DFT results

We ran N12 on Cd at the In position (Cd_In) in InGa₅BAs₇ (No. 160) (site fraction 1/4) (remark: doubtful: the moment doesn't fit the electron count, so bands are partly filled on this k-mesh) and found that its total magnetization of the cell is 0.557 μ_B and its highest spin moment of any atom is 0.070 μ_B.
We ran HSE06 on a neutral vacancy on the P sublattice (V_P) (site 1 of 6) in ordered InP₀.₇₅As₀.₂₅ (No. 6) (calculated in a cell of 32 atoms) (remark: doubtful) and found that its calculated largest energy gap near the Fermi level is 0.279 eV.
When Cu at the Rh position (Cu_Rh) (next to 2 Al and 10 Rh) in Rh-Al compound Rh₇Al (No. 225) (site fraction 1/28) is calculated with r²SCAN (remark: doubtful), the substitution energy E_sub is 0.4 eV.
When zirconium platinum selenide (ZrPtSe₄) (No. 12) is calculated with r²SCAN+D3(BJ), the volume is 24 A^3/atom.
We ran SOGGA on Ta at the Nb position (Ta_Nb) in Nb-Cr-Fe compound Nb₂Cr₃Fe (No. 166) (site fraction 1/8) and found that its density of states within about 0.4 eV of the Fermi energy is 1.215 states/eV per atom, its spin polarisation of the electronic states near the Fermi level is 10.50 %, its total magnetization of the cell is 8.504 μ_B and its highest spin moment of any atom is 1.426 μ_B.
When the (110) facet of Rh-Pt-Al compound Rh₃PtAl₄ (No. 123) (thickness t = 8.3 Å) is calculated with r²SCAN, the specific surface energy is 1.8 J m⁻².
When the V-Cr-Fe-Pt compound VCrFe₄Pt₁₈ (No. 139) is calculated with r²SCAN (remark: not the ground state), the formation energy is -0.3 eV per atom.
When a neutral Sb interstitial in AuSnSb (P3m1) (27-atom cell) is calculated with PBEsol, the density of states within about 0.4 eV of the Fermi energy is 0.461 states/eV per atom.
When Cd substituting for Ga in Mg2PdGa3 (P63/mmc) (1 in 18) is calculated with HSE03, the density of states within about 0.4 eV of the Fermi energy is 0.253 states/eV per atom.
We ran PET-OMat-S (machine-learned potential) on α-WP₂ and found that its formation energy is -0.4 eV per atom.
We ran N12 on the Ta-Ru-Cu compound TaRuCu₂ (No. 139) and found that its density of states within about 0.2 eV of the Fermi energy is 0.398 states/eV per atom and its average band velocity magnitude at E_F is 4.480 10⁵ m/s.
We ran optB88-vdW on a neutral Hf vacancy in HfZrTiTe6 (P3m1) (36-atom cell) and found that its density of states within about 0.4 eV of the Fermi energy is 0.500 states/eV per atom.